First-principles data

rev-vdW-DF2 run on ordered Ti0.5Zr0.5Te2 (space group P2/m, no. 10) finished: mean layer spacing = 6.577 Å
rev-vdW-DF2 run on TiCrS4 (space group P2/m, no. 10) finished: mean layer spacing = 5.568 Å
PBE+D3(BJ) run on In4TeSe2S (space group Pm) finished: mean layer spacing = 8.466 Å
r2SCAN+D3(BJ) run on InTeI (space group P21/c) finished: mean layer spacing = 7.252 Å
PBE+D3(BJ) run on PdPtCl4 (space group Pc, no. 7) finished: mean layer spacing = 5.036 Å
PBE+D3(BJ) run on HfSnSe2Te2 (space group Pm, no. 6) finished: mean layer spacing = 6.465 Å
PBE+D3(BJ) run on CaCdI4 (space group P2/m, no. 10) finished: mean layer spacing = 6.901 Å
r2SCAN+D3(BJ) run on HfTiSe2Te2 (space group Pm, no. 6) finished: mean layer spacing = 6.445 Å
rVV10 run on AlB3P4 (space group C2/m, no. 12) finished: mean layer spacing = 7.159 Å
PBE+D3(BJ) run on BiSbSe3 (space group C2/m, no. 12) finished: mean layer spacing = 9.148 Å
r2SCAN+D3(BJ) run on AlCl3 (space group C2/m, no. 12), atomically thin sheet, number of layers: 2 (remark: doubtful) finished: mean layer spacing = 5.827 Å
PBE+D3(BJ) run on Sb4SSeTe4 (space group Cm) finished: mean layer spacing = 9.662 Å
PBE+D3(BJ) run on BiBr3 (space group C2/m) finished: mean layer spacing = 6.415 Å
r2SCAN+D3(BJ) run on In3Ga3Se2Te4 (space group Cm, no. 8) finished: mean layer spacing = 7.638 Å
PBE+D3(BJ) run on ordered Mg0.5Cd0.5Cl2 (space group C2/m, no. 12) finished: mean layer spacing = 5.834 Å
PBE+D3(BJ) run on BiSb3S3Te3 (space group Cm) finished: mean layer spacing = 9.527 Å
PBE+D3(BJ) run on Sc2Sb2S3Te3 (space group Cm, no. 8) finished: mean layer spacing = 9.561 Å
PBE+D3(BJ) run on PtPdTe2Se2 (space group Pm, no. 6) finished: mean layer spacing = 4.874 Å
PBE+D3(BJ) run on TaWSe4 (space group C2/m, no. 12) finished: mean layer spacing = 6.320 Å
r2SCAN+D3(BJ) run on WSeTe (space group Pm) finished: mean layer spacing = 6.904 Å
PBE+D3(BJ) run on NbWS2Se2 (space group Cm, no. 8) finished: mean layer spacing = 6.057 Å
PBE+D3(BJ) run on PdTa2S3Se3 (space group Cm, no. 8) finished: mean layer spacing = 5.880 Å
PBE+D3(BJ) run on NbMoS2Se2 (space group Pm, no. 6) finished: mean layer spacing = 6.019 Å
r2SCAN+D3(BJ) run on W2SSe2Te (space group Cm, no. 8) finished: mean layer spacing = 6.660 Å